{"formula": "one N atom replacing one O atom in a-InGaZnO4 at a reduced density of 5.24 g/cm³", "case": "averaged across sites", "xc": "r²SCAN", "remark": "a learned potential made the glass; not checked against measurements, and a related check on crystals missed; a single hole may be bound too weakly", "effective electron–electron correlation energy U [eV]": 0.72}
{"formula": "gaseous ZrCp(OH)", "case": "name: (cyclopentadienyl)(hydroxo)zirconium", "xc": "ωB97X-D3(BJ)", "Hirshfeld charge on Zr [e]": 0.38, "Cp ligand charge (Hirshfeld) [e]": -0.12, "charge on the hydroxy group from Hirshfeld population analysis [e]": -0.25, "Hirshfeld Nα − Nβ for the Zr atom": 1.74, "sum of Hirshfeld atomic spin populations over the Cp ligand": 0.23, "Hirshfeld spin on the coordinated OH group": 0.03}
{"formula": "gaseous MoO(OEt)⁺", "case": "triplet, cation of: ethoxooxomolybdenum", "xc": "ωB97M-V//ωB97X-D3(BJ)", "remark": "the singlet is spin-contaminated, so the true gap is probably about twice this", "ΔE(triplet → singlet) excluding zero-point energy [eV]": 0.32}
{"formula": "Cu(111) (clean surface)", "case": "reaction HfCl4 → HfCl3* + Cl* at a full inhibitor layer of benzotriazole (bound by benzotriazole → C6H4N3* + ½ H2; 4.7 per nm²), A = 1.48 nm², P = 10 Pa", "xc": "transition-state theory on rev-vdW-DF2//r2SCAN+rVV10", "remark": "not checked against measurements; from a constrained structure, not a true saddle; the product can fall back, so it assumes a further step that takes 1 s; with estimated vibrations", "log10 of the site-normalised net rate (s⁻¹) at 150 °C, parallel reactions not considered": -40.6, "log10 of the site-normalised net rate (s⁻¹) at 250 °C, parallel reactions not considered": -35.2, "log10 of the site-normalised net rate (s⁻¹) at 350 °C, parallel reactions not considered": -31.4}
{"formula": "breaking of the Ge-O bond in a cluster model of GeO2, GeF3-OGe(OH)3, on reaction with HF2⁻ in the aqueous phase", "case": "3 extra explicit H2O, [etchant] = 1 M, associative pathway", "xc": "LC-ωPBE-D3(BJ)/SMD//B3LYP-D4", "remark": "this method missed its lab check", "ΔG(separated reactants → reactant complex) at 25 °C [kJ mol⁻¹]": 21.7, "Gibbs free energy at 25 °C of adduct intermediate Int1 referenced to the infinitely separated reactants [kJ mol⁻¹]": -48.6, "ΔG(separated reactants → transition state 2) for forming the Ge–O bond at 25 °C [kJ mol⁻¹]": -41.6, "ΔG of the second intermediate vs. separated reactants (adduct, 25 °C) [kJ mol⁻¹]": -71.4, "TS3 free energy relative to infinitely separated reactants (Ge–O scission with 3 H transfers, T = 25 °C) [kJ mol⁻¹]": -36.0, "Gibbs free energy of the product complex relative to the separated reactants at 25 °C [kJ mol⁻¹]": -89.0}
{"formula": "gas-phase reaction Si(OH)(OtBu)3 + HF → SiF(OH)(OtBu)2 + tBuOH", "xc": "transition-state theory on r2SCAN-D4//PBE0-D3(BJ)", "remark": "not checked against measurements; the barrier from the reactants' complex may be much higher", "base-10 logarithm of the per-molecule reaction rate in s⁻¹ at 200 °C and p(co-reactant) = 100 Pa": -3.3, "base-10 logarithm of the per-molecule reaction rate in s⁻¹ at 300 °C and p(co-reactant) = 100 Pa": -2.5, "base-10 logarithm of the per-molecule reaction rate in s⁻¹ at 400 °C and p(co-reactant) = 100 Pa": -1.8}
{"formula": "molybdenite (molybdenum(IV) sulfide)", "sg": "P63/mmc, hexagonal", "case": "N–F complex (N_{S}–F_{S}), 2H polytype, at the measured lattice, charge 0, atom: N with 3 Mo at 1.97 to 1.98 Å and 1 F at 2.41 Å, part of the defect", "xc": "PBEsol ΔSCF on r2SCAN geometries", "remark": "such values missed their lab check", "N 1s core-level binding energy shift relative to substitutional N on the S site in charge state -1 [eV]": 0.72}
{"formula": "intact Si–O bond near the amorphous SiO2/amorphous InGaZnO4 interface", "case": "0.1 Å into the amorphous InGaZnO4 from interface 2, total charge 0, reaction: Si-O + H2 → Si-H + H-O", "xc": "r2SCAN+rVV10", "remark": "one path at one site in one model; an end point may not be fully relaxed; the path dips below its end; the products have a lower arrangement; not checked against measurements", "FS energy referenced to the separated reactants, neutral site and gas-phase H2 [eV]": 1.42}
{"formula": "bixbyite In2O3", "sg": "Ia-3", "case": "Sr on In's site, on the 8a site with 6 O neighbours at a mean 2.18 Å, with the pure elements as reservoirs", "xc": "r2SCAN with HSE06 band edges", "remark": "not checked against measurements", "defect formation energy at mid-gap [eV]": 0.00, "favoured charge state with the Fermi energy at the middle of the band gap [e]": -1}
{"formula": "one additional H atom incorporated in an amorphous Pd80Si20 matrix", "case": "in one cell, at the most stable site, with nearby atoms Pd 1.76, Pd 1.94, Pd 1.96, Pd 2.05, Pd 2.15 Å away", "xc": "r²SCAN", "remark": "a learned potential made the glass", "Bader effective charge of H [e]": -0.07, "approximate V̄_H per atom [Å³]": 2.5, "largest single-atom displacement in the host matrix (species: Pd) [angstrom]": 0.05}
{"formula": "RuF4 adsorbed on the Al-terminated RuAl(100) surface precovered with 9.3 Al atoms/nm²", "case": "periodic surface cell of 1.07 square nanometres", "xc": "rev-vdW-DF2", "remark": "an adsorbed state may be short-lived", "d_min(Ru–Al), adsorbate Ru to surface Al [angstrom]": 2.47, "d_min(F–Al), adsorbate F to surface Al [angstrom]": 1.77, "r_max(Ru–F), adsorbate-internal bonds [angstrom]": 2.12}
{"formula": "SiO2 on Si(001) (model 3)", "case": "O atom (bonded to 2 Si at 1.60 Å with an angle of 156°; 2.9 Å from the defect's centre; 4.6 Å into the amorphous SiO2 from the interface) at an O dangling bond (backed by one Si) with F in place of the O (charge 0; 5.4 Å into the amorphous SiO2 from the interface) in a stack", "xc": "r2SCAN ΔSCF on HSE06 geometries", "remark": "atoms' shifts narrowly missed their lab check; one small model of the interface", "core-level shift (CLS) of O 1s from its mean binding energy inside the pristine (defect-free) amorphous SiO2 [eV]": -0.11}
{"formula": "the reaction CHCCHCHCC* → CHCCH* + CHCC* on Si-terminated PtSi(011) (axes b < a < c)", "xc": "r2SCAN+rVV10//rev-vdW-DF2", "remark": "the same calculation in rev-vdW-DF2 missed its lab check", "transition-state energy relative to the adsorbed reactant [eV]": 2.34}
{"formula": "peroxy linkage formed by self-trapped holes (charge state +2) in an amorphous oxide of Ga and Zn in the atomic ratio 5:1", "case": "on atoms within a few Å of an O site at the top of the valence band, originally bonded to Ga at 1.86 Å, Zn at 1.96 Å, Zn at 1.97 Å, Ga at 2.14 Å, Fermi level at the conduction band minimum, against the perfect film", "xc": "DD-PBE0", "remark": "a learned potential made the glass; not checked against measurements, and a related check on crystals missed; one site in one model", "energy required to form the defect in charge state +2 [eV]": 5.98}
{"formula": "RuH(PF2)(PF3) on Ru(0001)", "xc": "rev-vdW-DF2", "minimum Ru(ads)-Ru(surf) bond distance [angstrom]": 2.40, "d_min(P–Ru), adsorbate P to surface Ru [angstrom]": 2.29, "d_min(H–Ru), adsorbate H to surface Ru [angstrom]": 1.78, "r_max(Ru–P), adsorbate-internal bonds [angstrom]": 2.29, "r_max(F–P), adsorbate-internal bonds [angstrom]": 1.61, "intra-adsorbate Ru–H bond length [angstrom]": 1.84}
{"formula": "amorphous SiO2 with 4.1×10¹⁴ OH/cm²", "case": "reaction C2H5O* → C2H4 + OH* at a full inhibitor layer of ethanol (bound by EtOH + OH* → C2H5O* + H2O; 3.4 per nm²), 1.45 nm² periodic slab model", "xc": "transition-state theory on HSE06-D3(BJ)//r2SCAN+rVV10", "remark": "r2SCAN+rVV10 missed its lab check on layers' densities and losses; one patch of a glass that a learned potential made; the slab has a lower form; with estimated vibrations", "log10 of the site-normalised net rate (s⁻¹) at 150 °C, parallel reactions not considered": -17.9, "log10 of the site-normalised net rate (s⁻¹) at 250 °C, parallel reactions not considered": -12.1, "log10 of the site-normalised net rate (s⁻¹) at 350 °C, parallel reactions not considered": -8.1, "log10 of the site-normalised net rate (s⁻¹) at 450 °C, parallel reactions not considered": -5.2}
{"formula": "clean NiSi(010) surface (indexed in Pnma with b as the shortest axis)", "case": "C atom (bonded to 2 O and C, and to Si of the surface) of intact adsorbed CF3COOH, areal coverage of 0.89 per square nanometer", "xc": "PBEsol ΔSCF on r2SCAN+rVV10 geometries", "remark": "its lab check passed, but had no case like this; the thin slab distorts; the surface is metastable, as it has a lower form; at best metastable, as a reacted form is lower", "C 1s BE (vs. EF, one-point calibration to experiment) [eV]": 287.32}
{"formula": "the gas-phase dissociative electron attachment e⁻ + Hf(NMe2)2(OEt) → Hf(NMe2)(OEt)⁻ + NMe2", "xc": "PBE0-D3(BJ)//ωB97X-D3(BJ)", "remark": "not checked against measurements", "reaction threshold energy from thermochemistry at 0 K [eV]": 3.57}
{"formula": "monoclinic HfO2", "sg": "P21/c", "case": "Tc on Hf's site, net spin 2 μB at charge +1 and 3 μB at charge 0", "xc": "HSE06", "remark": "such values missed their lab check", "relaxation energy in charge state +1, from the equilibrium geometry of charge state 0 [eV]": 1.34, "mean number of phonons emitted (Huang–Rhys factor) on relaxing in charge state +1 from the charge 0 geometry": 33, "effective phonon frequency ħΩ for charge state +1 in the +1/0 configuration coordinate diagram [meV]": 35, "relaxation energy in charge state 0, from the equilibrium geometry of charge state +1 [eV]": 1.57, "mean number of phonons emitted (Huang–Rhys factor) on relaxing in charge state 0 from the charge +1 geometry": 51, "effective phonon frequency ħΩ for charge state 0 in the +1/0 configuration coordinate diagram [meV]": 27}
{"formula": "elementary step ScBr2* + H* → ScBr* + HBr* on Al/Sc-terminated Al3Sc(111)", "xc": "optB88-vdW//rev-vdW-DF2", "remark": "the same calculation in rev-vdW-DF2 missed its lab check; no saddle was found on the path", "E_max(proposed path) − ΣE(separately adsorbed reactants) [eV]": 2.93}
{"formula": "H at an interstitial site in a-Ga2O3", "case": "180-atom model no. 5", "xc": "DD-PBE0 + transition-state theory with r2SCAN prefactors", "remark": "a learned potential made the glass; the activation energy is too high, to judge by measurements; the highest saddle's energy is only estimated", "common logarithm of the defect's effective diffusion coefficient in cm² s⁻¹, 100 °C, EF = EC, trapping at charge -1 included": -39.7, "common logarithm of the defect's effective diffusion coefficient in cm² s⁻¹, 200 °C, EF = EC, trapping at charge -1 included": -31.5, "common logarithm of the defect's effective diffusion coefficient in cm² s⁻¹, 300 °C, EF = EC, trapping at charge -1 included": -26.2, "common logarithm of the defect's effective diffusion coefficient in cm² s⁻¹, 400 °C, EF = EC, trapping at charge -1 included": -22.4}
{"formula": "amorphous InZnO_x (In/Zn = 1/3)", "case": "O atom (bonded to 2 In and 2 Zn; 2.70 Å from the defect) at an O vacancy holding two H (charge 0; as two H on metals; the missing O was bonded to 1 In and 3 Zn; nearest metals Zn at 2.1 Å, Zn at 2.1 Å, Zn at 2.3 Å, In at 2.3 Å and Zn at 3.2 Å)", "xc": "HSE06 on r2SCAN geometries", "remark": "such values missed their lab check; a learned potential made the glass", "¹⁷O quadrupole coupling constant (C_Q) [MHz]": 3.94}
{"formula": "bare Mo(110) slab", "case": "Ti atom (in Cl3Ti; bonded to 3 Cl, and to 3 Mo of the surface) of the adsorbed product of the step TiCl4 → TiCl3* + Cl*, areal coverage of 0.89 per square nanometer", "xc": "PBEsol ΔSCF on r2SCAN+rVV10 geometries", "remark": "its lab check passed, but had no case like this; its calibration, in a metal, may not carry over; the product may have lower forms; less sure for a transition metal in a compound", "Ti 2p3/2 BE (vs. EF, one-point calibration to experiment) [eV]": 454.11}
{"formula": "Ge-substituted Al0.67Sc0.33N in the rocksalt structure (cation-site occupancy: 18.8% Ge, 6.25% compensating vacancies)", "case": "zero external stress, random alloy modelled by one Al20Sc16Ge9N48 SQS", "xc": "HSE06 on r2SCAN+rVV10 geometries", "remark": "not checked against measurements", "valence band top measured from that of the wurtzite phase, using anion alignment [eV]": 0.24, "CBM relative to wurtzite CBM (aligned at the anions) [eV]": -0.84}
{"formula": "Ge substitutional at the Se site of freestanding single-layer InSe", "xc": "dielectric-dependent range-separated hybrid r2SCAN", "remark": "a charge is only barely stable", "preferred charge state when the Fermi level lies at the middle of the band gap [e]": 0.00, "highest stable charge state [e]": 2, "lower end of the range of stable charges [e]": -2}
{"formula": "reaction SiCl2I2(g) + e⁻ → SiClI2⁺(g) + Cl⁻(g) + e⁻", "xc": "PBE0-D3(BJ)//ωB97X-D3(BJ)", "remark": "not checked against measurements", "reaction threshold energy from thermochemistry at 0 K [eV]": 8.25}
{"formula": "scission of surface-bound IrH(PF3)4 into surface-bound IrH(PF3)3 and PF3 on Ir(111)", "xc": "harmonic transition-state theory on RPBE//rev-vdW-DF2", "remark": "no saddle, as the path falls straight to the products; further bonds break past the saddle", "log10(k_rev/s⁻¹) at 300 °C, per site at unit coverages": -16.0, "log10 of the reaction probability per gas-surface collision at 300 °C": -19.4}
{"formula": "SiH3N(CH3)2 adsorbed on Co/Si-terminated CoSi(100) precovered with 1.3 iPr-amd per nm²", "case": "1.56 nm² cell, iPr-amd: N,N'-diisopropylacetamidinate", "xc": "r2SCAN+rVV10//rev-vdW-DF2", "remark": "the same calculation in rev-vdW-DF2 missed its lab check on clean surfaces; it may split as it lands; the slab's lower magnetic state isn't used", "adsorption energy (negative values indicate binding) [eV]": -1.44}
{"formula": "Al2O3 (aluminium oxide)", "sg": "R-3c, rhombohedral", "case": "corundum-type, isotropic in-plane tensile strain in (0001), zero stress normal to the plane", "xc": "RPBE", "remark": "not checked against measurements; in r2SCAN an instability sets in before the peak", "ideal biaxial strength (first maximum of the true stress) [GPa]": 45.5, "in-plane equibiaxial strain ΔL/L0 at the stress peak [%]": 17}
{"formula": "bare silicon (001) wafer surface, 2×1 reconstructed", "case": "reaction Si2H6(g) → Si2H5* + H* (dissociative adsorption; Si2H5 goes to the Ga atom and H to the Si atom) at the two atoms of one dimer (bare Si and bare Ga), 2.36 nm² simulation cell", "xc": "r2SCAN+rVV10", "remark": "not checked against measurements; one fragment hasn't reached its own site; other bonds change too", "reaction energy relative to the separated reactants [eV]": -0.75}
{"formula": "ZnTe", "sg": "F-43m", "case": "interstitial Na", "xc": "HSE06", "shortest Na–Zn bond length, q = +1 [angstrom]": 2.80}
{"formula": "the reaction SiF* → F* + Si* on Si-terminated hexagonal MoSi2(10-11)", "xc": "rev-vdW-DF2", "transition-state F–Si bond length for the bond being broken [angstrom]": 2.06, "magnitude of the imaginary vibrational wavenumber at the saddle point, slab kept rigid [1/cm]": 183, "q_Bader(ads) at the TS [e]": -0.58, "ΔZPE‡ (forward) [eV]": -0.03}